Relaxed structures from a DFT study of an ordered monolayer of the alcohol C4H10O (R-OH → RO* + ½ H2, R = butyl) on bare Ag(111)

They can include metastable forms, forms that only their symmetry keeps from distorting, and reference structures, such as a clean host or a free molecule. Many lattices were held, and may come from another functional. Learned potentials proposed many of the starting structures, and made any amorphous part.

A slab (20 Ag, 8 C, 18 H and 2 O atoms), relaxed in rev-vdW-DF2 with the first 10 atoms held:
48
Lattice="-7.2064 2.4964 0 0 -4.9927 0 0 0 30" pbc="T T F"
Ag -2.882 -3.328 1
Ag 0 -3.328 1
Ag -4.324 -0.832 1
Ag -1.441 -0.832 1
Ag -5.765 1.664 1
Ag -1.441 -4.161 3.354
Ag -5.765 -1.664 3.354
Ag -2.883 -1.664 3.354
Ag 0 -1.664 3.354
Ag -4.324 0.832 3.354
Ag -4.325 -2.529 5.725
Ag -1.462 -2.527 5.728
Ag -5.775 -0.032 5.719
Ag -2.892 -0.025 5.725
Ag -0.011 -0.039 5.7
Ag -7.145 -0.832 8.028
Ag -5.831 1.615 8.049
Ag -2.919 -3.365 8.089
Ag -1.461 -0.934 8.067
Ag -4.318 -0.82 8.062
O -1.309 -4.185 9.577
O -4.567 -2.434 9.657
C -1.403 -3.802 10.947
H -1.859 -2.792 11.011
C -4.875 -2.248 11.03
H -6.669 1.547 11.044
H -5.412 -1.286 11.162
H -3.219 0.104 11.254
H -0.386 -3.724 11.379
H -5.2 0.669 11.517
H -3.931 -2.167 11.606
C -5.73 1.632 11.627
H -1.757 -0.787 11.706
C -2.238 0.208 11.752
C -6.036 1.906 13.103
H -2.913 -3.357 13.219
H -6.56 -2.118 13.178
H -0.609 -1.844 13.236
C -2.421 0.647 13.208
H -4.219 -0.528 13.583
H -1.433 -4.196 13.678
H -5.088 -2.959 13.656
H -6.336 -0.13 13.827
C -6.876 0.828 13.782
C -3.239 -0.334 14.045
H -2.721 -1.302 14.145
H -7.135 1.111 14.815
H -3.418 0.054 15.061

A slab (20 Ag, 8 C, 18 H and 2 O atoms), relaxed in rev-vdW-DF2 with the first 10 atoms held:
48
Lattice="-7.2064 2.4964 0 0 -4.9927 0 0 0 30" pbc="T T F"
Ag -2.882 -3.328 1
Ag 0 -3.328 1
Ag -4.324 -0.832 1
Ag -1.441 -0.832 1
Ag -5.765 1.664 1
Ag -1.441 -4.161 3.354
Ag -5.765 -1.664 3.354
Ag -2.883 -1.664 3.354
Ag 0 -1.664 3.354
Ag -4.324 0.832 3.354
Ag -4.334 -2.528 5.7
Ag -1.445 -2.528 5.708
Ag -5.764 -0.034 5.73
Ag -2.898 -0.044 5.734
Ag -0.016 -0.039 5.721
Ag -2.906 -3.432 8.02
Ag -0.078 -3.317 8.037
Ag -4.281 -0.859 8.089
Ag -1.386 -0.825 8.086
Ag -5.754 1.565 8.052
O -5.838 -1.692 9.553
O -2.464 -2.011 9.673
H -1.111 -2.994 10.931
C -2.038 -2.383 10.977
C -5.622 -1.676 10.956
H -4.558 0.197 11.013
H -4.733 -2.294 11.183
H -6.303 0.347 11.294
H -2.812 -3.033 11.439
H -0.986 -0.565 11.423
H -6.486 -2.148 11.465
C -5.419 -0.278 11.526
H -2.711 -0.517 11.79
C -1.815 -1.159 11.853
C -5.185 -0.338 13.04
H -4.317 -0.987 13.247
H -4.091 -3.463 13.27
C -1.52 -1.512 13.312
H -0.607 -2.129 13.361
H -6.046 -0.841 13.517
H -5.837 1.684 13.532
H -2.332 -2.152 13.704
C -4.973 1.024 13.693
H -0.59 -4.599 13.823
C -1.368 -0.285 14.208
H -2.305 0.291 14.256
H -4.819 0.931 14.78
H -1.09 -0.564 15.237

A slab (20 Ag, 8 C, 18 H and 2 O atoms), relaxed in rev-vdW-DF2 with the first 10 atoms held:
48
Lattice="-7.2064 2.4964 0 0 -4.9927 0 0 0 30" pbc="T T F"
Ag -2.882 -3.328 1
Ag 0 -3.328 1
Ag -4.324 -0.832 1
Ag -1.441 -0.832 1
Ag -5.765 1.664 1
Ag -1.441 -4.161 3.354
Ag -5.765 -1.664 3.354
Ag -2.883 -1.664 3.354
Ag 0 -1.664 3.354
Ag -4.324 0.832 3.354
Ag -1.46 -2.541 5.683
Ag -5.759 -0.025 5.723
Ag -2.915 -0.026 5.735
Ag -0.01 -0.044 5.705
Ag -4.337 -2.513 5.753
Ag -0.048 -3.37 7.983
Ag -1.403 -0.846 7.993
Ag -2.887 -3.414 8.085
Ag -5.773 1.682 8.093
Ag -4.355 -0.844 8.153
O -2.704 -1.675 9.635
O -6.024 -0.05 9.683
C -2.374 -1.142 10.92
C -6.347 -0.676 10.925
H -0.237 -3.35 10.977
H -5.863 -1.676 10.969
H -1.275 -0.991 10.985
H -2.841 -0.14 11.024
H -2.328 -3.013 11.992
H -3.906 -2.199 12.018
C -2.816 -2.023 12.081
C -5.93 0.137 12.143
H -4.842 0.332 12.104
H -6.43 1.124 12.109
H -0.172 -3.343 13.41
C -2.452 -1.373 13.421
H -1.369 -1.148 13.427
C -6.301 -0.599 13.435
H -5.771 -1.569 13.462
H -2.963 -0.396 13.497
H -2.285 -3.203 14.599
C -2.802 -2.23 14.636
H -3.885 -2.43 14.68
C -5.986 0.191 14.704
H -6.515 1.158 14.712
H -4.907 0.401 14.784
H -2.515 -1.733 15.576
H -6.286 -0.362 15.609

A slab (12 Ag, 4 C, 9 H and 1 O atoms), relaxed in rev-vdW-DF2 with the first 6 atoms held:
26
Lattice="-4.3238 2.4964 0 0 -4.9927 0 0 0 30" pbc="T T F"
Ag 0 -3.328 1
Ag -1.441 -0.832 1
Ag -2.882 1.664 1
Ag -2.883 -1.664 3.354
Ag 0 -1.664 3.354
Ag -1.441 0.832 3.354
Ag -1.447 -2.484 5.734
Ag -2.893 -0.002 5.737
Ag -4.313 2.488 5.735
Ag -2.944 -3.292 8.098
Ag -1.444 -0.905 8.081
Ag -4.266 -0.797 8.068
O -1.411 -4.173 9.598
C -1.149 -4.213 10.993
H -0.118 -2.327 10.996
H -0.254 -4.843 11.177
H -1.83 -2.218 11.458
H -2 0.291 11.514
C -0.914 -2.829 11.585
C -0.509 -2.899 13.061
H -3.917 -1.015 13.151
H -3.804 1.516 13.162
H -1.29 -3.438 13.629
C -0.27 -1.533 13.698
H -1.181 -0.915 13.672
H -4.281 0.869 14.75

A slab (12 Ag, 4 C, 9 H and 1 O atoms), relaxed in rev-vdW-DF2 with the first 6 atoms held:
26
Lattice="-4.3238 2.4964 0 0 -4.9927 0 0 0 30" pbc="T T F"
Ag 0 -3.328 1
Ag -1.441 -0.832 1
Ag -2.882 1.664 1
Ag -2.883 -1.664 3.354
Ag 0 -1.664 3.354
Ag -1.441 0.832 3.354
Ag -4.322 -2.495 5.717
Ag -1.442 -2.504 5.744
Ag -2.886 -0.006 5.744
Ag -0.001 -3.28 8.107
Ag -1.48 -0.855 8.072
Ag -2.835 1.637 8.089
O -0.002 -0.056 9.644
H -2.269 -0.383 10.986
C -0.12 -0.405 11.016
H -0.011 -1.504 11.126
H -1.535 -3.861 11.554
H -3.61 -2.437 11.585
C -1.452 0.029 11.615
H -1.56 -1.551 13.085
C -1.616 -0.446 13.062
H -3.793 -0.343 13.139
H -0.761 -0.086 13.664
C -2.919 0.012 13.71
H -2.976 1.112 13.75
H -3.014 -0.367 14.74

A slab (12 Ag, 4 C, 9 H and 1 O atoms), relaxed in rev-vdW-DF2 with the first 6 atoms held:
26
Lattice="-4.3238 2.4964 0 0 -4.9927 0 0 0 30" pbc="T T F"
Ag 0 -3.328 1
Ag -1.441 -0.832 1
Ag -2.882 1.664 1
Ag -2.883 -1.664 3.354
Ag 0 -1.664 3.354
Ag -1.441 0.832 3.354
Ag -1.446 -2.496 5.744
Ag -2.88 -0.001 5.717
Ag -0.005 -0.001 5.744
Ag -0.038 -3.354 8.077
Ag -2.879 -3.278 8.088
Ag -1.395 -0.86 8.103
O -2.92 0.022 9.642
H -4.294 -1.785 11.01
C -3.239 0.087 11.024
H -4.134 0.73 11.162
H -2.602 -1.91 11.536
C -3.514 -1.287 11.623
H -2.404 0.574 11.572
H -0.568 -3.086 13.134
C -3.973 -1.203 13.083
H -0.681 -0.626 13.156
H -3.213 -0.661 13.675
H -3.323 1.809 13.724
C -4.235 2.427 13.717
H -0.259 0.028 14.758

A slab (28 Ag, 8 C, 18 H and 2 O atoms), relaxed in rev-vdW-DF2 with the first 14 atoms held:
56
Lattice="-10.089 -2.4964 0 0 -4.9927 0 0 0 30" pbc="T T F"
Ag -7.206 -5.825 1
Ag -4.324 -5.825 1
Ag -8.648 -3.328 1
Ag -5.765 -3.328 1
Ag -2.882 -3.328 1
Ag 0 -3.328 1
Ag -1.441 -0.832 1
Ag -8.648 -6.657 3.354
Ag -7.206 -4.161 3.354
Ag -4.324 -4.161 3.354
Ag -1.441 -4.161 3.354
Ag -5.765 -1.664 3.354
Ag -2.883 -1.664 3.354
Ag 0 -1.664 3.354
Ag -8.676 -4.998 5.723
Ag -5.791 -5.029 5.743
Ag -2.917 -5.007 5.73
Ag -7.252 -2.507 5.707
Ag -4.349 -2.506 5.704
Ag -1.476 -2.52 5.72
Ag -0.035 -0.027 5.731
Ag -5.809 -3.332 8.031
Ag -0.103 -3.307 8.039
Ag -7.175 -5.807 8.091
Ag -4.419 -5.82 8.114
Ag -8.662 -3.398 8.086
Ag -2.944 -3.423 8.054
Ag -1.422 -0.817 8.079
O -8.718 -6.588 9.582
O -2.897 -1.734 9.6
H -5.111 -3.383 10.38
C -8.766 -6.3 10.972
C -2.791 -1.725 11.02
H -8.83 -5.2 11.121
H -0.782 -4.171 11.109
H -2.032 -2.474 11.331
H -2.418 -0.738 11.349
H -7.823 -6.636 11.448
H -3.924 -4.157 11.432
C -4.716 -3.385 11.419
H -9.866 -3.076 11.523
H -4.84 -1.232 11.474
C -9.952 -6.972 11.649
C -4.109 -2.02 11.727
H -6.362 -4.679 12.069
C -5.838 -3.764 12.385
H -6.588 -2.96 12.452
H -3.921 -1.939 12.817
C -10.064 -6.613 13.133
H -10.087 -5.512 13.236
H -2.136 -4.348 13.349
H -5.443 -3.933 13.401
H -9.15 -6.948 13.657
H -1.209 -0.824 13.732
C -1.206 -4.717 13.813
H -1.24 -4.459 14.882

A slab (28 Ag, 8 C, 18 H and 2 O atoms), relaxed in rev-vdW-DF2 with the first 14 atoms held:
56
Lattice="-5.7651 -4.9927 0 1.4413 -7.4891 0 0 0 30" pbc="T T F"
Ag -4.324 -10.818 1
Ag -2.882 -8.321 1
Ag 0 -8.321 1
Ag -4.324 -5.825 1
Ag -1.441 -5.825 1
Ag -2.882 -3.328 1
Ag 0 -3.328 1
Ag -4.324 -9.153 3.354
Ag -1.441 -9.153 3.354
Ag -2.883 -6.657 3.354
Ag 0 -6.657 3.354
Ag -4.324 -4.161 3.354
Ag -1.441 -4.161 3.354
Ag 0 -1.664 3.354
Ag -2.894 -9.966 5.714
Ag -4.354 -7.479 5.718
Ag -1.475 -7.462 5.709
Ag 1.416 -7.491 5.701
Ag -2.917 -4.978 5.731
Ag -0.043 -4.971 5.722
Ag -1.472 -2.492 5.714
Ag -4.363 -10.802 8.04
Ag -0.054 -8.256 8.01
Ag -2.93 -8.389 8.057
Ag -4.427 -5.767 8.068
Ag -1.411 -5.771 8.088
Ag -2.969 -3.342 8.099
Ag 0.014 -3.336 8.083
O -2.932 -6.677 9.563
O -1.441 -2.406 9.612
H -0.053 -7.44 10.656
H -5.598 -5.559 10.705
C -2.948 -6.778 10.984
C -1.348 -2.07 10.99
C 0.618 -8.142 11.195
H -2.253 -7.582 11.303
H -3.963 -7.084 11.318
H -1.544 -5.182 11.294
H -3.237 -4.669 11.303
H -0.68 -2.792 11.504
H -2.35 -2.163 11.461
C -2.553 -5.467 11.652
H -3.579 -11.123 12.339
H 0.5 -5.578 12.316
C 0.725 -7.72 12.66
C 1.199 -6.273 12.81
H -0.258 -7.846 13.15
C -2.573 -5.559 13.181
H -0.024 -0.912 13.189
H -1.906 -6.379 13.502
H -3.587 -5.848 13.513
H -1.129 -3.978 13.611
H -2.821 -3.43 13.603
H -4.482 -10.968 13.867
C -2.158 -4.265 13.882
H -2.198 -4.374 14.977

A slab (28 Ag, 8 C, 18 H and 2 O atoms), relaxed in rev-vdW-DF2 with the first 14 atoms held:
56
Lattice="-10.089 -2.4964 0 0 -4.9927 0 0 0 30" pbc="T T F"
Ag -7.206 -5.825 1
Ag -4.324 -5.825 1
Ag -8.648 -3.328 1
Ag -5.765 -3.328 1
Ag -2.882 -3.328 1
Ag 0 -3.328 1
Ag -1.441 -0.832 1
Ag -8.648 -6.657 3.354
Ag -7.206 -4.161 3.354
Ag -4.324 -4.161 3.354
Ag -1.441 -4.161 3.354
Ag -5.765 -1.664 3.354
Ag -2.883 -1.664 3.354
Ag 0 -1.664 3.354
Ag -8.68 -5.018 5.713
Ag -5.807 -5.033 5.739
Ag -2.928 -5.011 5.719
Ag -0.048 -5.002 5.726
Ag -7.249 -2.517 5.695
Ag -4.343 -2.507 5.718
Ag -1.467 -2.517 5.755
Ag -5.825 -3.352 8.031
Ag -8.675 -3.341 8.012
Ag -7.224 -5.853 8.112
Ag -4.432 -5.872 8.11
Ag -2.937 -3.295 8.055
Ag -0.066 -3.323 8.126
Ag -1.427 -0.848 8.093
O -2.903 -4.963 9.621
O -8.7 -5.938 9.839
H -5.325 -3.978 10.416
H -8.296 -3.936 10.378
H -3.195 -2.586 10.738
C -8.551 -4.931 10.83
H -5.502 -1.514 10.91
C -2.725 -4.662 11.003
H -0.548 -1.928 11.059
H -1.645 -4.517 11.202
C -5.011 -3.574 11.405
C -3.493 -3.411 11.419
H -7.69 -5.197 11.48
H -3.065 -5.526 11.608
H -6.85 -2.413 11.636
C -9.791 -4.753 11.697
C -5.759 -2.272 11.672
H -10.074 -5.734 12.122
H -5.304 -4.341 12.144
H -3.162 -3.116 12.435
H -9.335 -2.758 12.382
H -5.495 -1.857 12.66
C -9.547 -3.748 12.825
H -1.551 -0.849 13.308
H -8.629 -4.04 13.371
C -0.62 -1.15 13.813
H -0.806 -2.121 14.302
H -0.413 -0.411 14.603
